Computed values

gaseous VO2Cl⁺, doublet, cation of: chlorodioxovanadium by ωB97X-D3(BJ) → highest Hirshfeld atomic spin density on any O atom 0.92, Hirshfeld spin population on the Cl atom 0.03
gaseous MoO2(Me-amd)2⁺, doublet, cation of: bis(N,N'-dimethylacetamidinato)dioxomolybdenum by ωB97X-D3(BJ) → highest Hirshfeld atomic spin density on any O atom 0.01, lowest Hirshfeld spin population on one N,N'-dimethylacetamidinato ligand 0.01, highest Hirshfeld spin population on one N,N'-dimethylacetamidinato ligand 0.98
gaseous MoO2Cl2⁺, doublet, cation of: dichlorodioxomolybdenum by ωB97X-D3(BJ) → highest Hirshfeld atomic spin density on any O atom 0.89, integrated spin density on each Cl atom (Hirshfeld partitioning) -0.01
gaseous MnO2F⁺, quartet, rearranged, cation of: fluorodioxomanganese by ωB97X-D3(BJ) → highest Hirshfeld atomic spin density on any O atom -0.90, Hirshfeld spin population on the F atom 0.19
gaseous MnO3Cl⁻, doublet, anion of: chlorotrioxomanganese by ωB97X-D3(BJ) → highest Hirshfeld atomic spin density on any O atom 0.35, Hirshfeld spin population on the Cl atom 0.00
gaseous ReO3H⁺, doublet, rearranged, cation of: hydridotrioxorhenium by ωB97X-D3(BJ) → highest Hirshfeld atomic spin density on any O atom 0.04, Hirshfeld spin population on the H atom 0.00
gaseous IrO2F2, name: difluorodioxoiridium by ωB97X-D3(BJ) → highest Hirshfeld atomic spin density on any O atom 0.38, integrated spin density on each F atom (Hirshfeld partitioning) -0.02
gaseous WO2F2⁺, doublet, cation of: difluorodioxotungsten by ωB97X-D3(BJ) → highest Hirshfeld atomic spin density on any O atom 0.81, integrated spin density on each F atom (Hirshfeld partitioning) -0.01
gaseous IrO2F⁺, doublet, cation of: fluorodioxoiridium by ωB97X-D3(BJ) → highest Hirshfeld atomic spin density on any O atom 0.41, Hirshfeld spin population on the F atom 0.13